Calculated properties

| Formula | Space group | Case | Functional | Result |
|---|---|---|---|---|
| Heusler NbCo2Al | Fm-3m | Ga substituting for Al, 1 in 8 | optPBE-vdW | electronic density of states near the Fermi level (within about 0.4 eV) 0.492 states/eV per atom; total magnetic moment per cell 15.99 μB; maximum local spin moment 1.007 μB |
| NbW$_{2}$MoS$_{8}$ | Pmm2 | - | rev-vdW-DF2 | electronic density of states near the Fermi level (within about 0.4 eV) 0.300 states/eV per atom |
| MgZnBi | - | neutral vacancy on the Zn sublattice (VZn) in a sheet, supercell size: 24 atoms | PBEsol | electronic density of states near the Fermi level (within about 0.4 eV) 0.263 states/eV per atom |
| Pt$_{9}$CuZn$_{2}$ | P4/mmm | neutral Cu-on-Pt antisite (CuPt) (site 1 of 4), supercell size: 48 atoms | optB88-vdW | electronic density of states near the Fermi level (within about 0.4 eV) 0.784 states/eV per atom |
| Ag$_{2}$Cu$_{3}$Al$_{2}$ | P3m1 | In substituting for Al (InAl) (site 3 of 4), with 25% indium | LDA | electronic density of states near the Fermi level (within about 0.4 eV) 0.252 states/eV per atom |
| HfTiPd$_{4}$Al$_{2}$ | P-6m2 | Ga substituting for Al (GaAl), 1 of 8 replaced | HSE06 | electronic density of states near the Fermi level (within about 0.4 eV) 0.450 states/eV per atom |
| ordered TaAs$_{0.4}$P$_{0.6}$ | P-6m2 | B substituting for P (BP) (site 2 of 2), 1 of 9 replaced | r²SCAN | electronic density of states near the Fermi level (within about 0.4 eV) 0.353 states/eV per atom |
| WMn$_{2}$ | P6$_{3}$/mmc | Co substituting for Mn (CoMn) (site 1 of 2), with 12.5% cobalt | LDA | electronic density of states near the Fermi level (within about 0.4 eV) 1.104 states/eV per atom |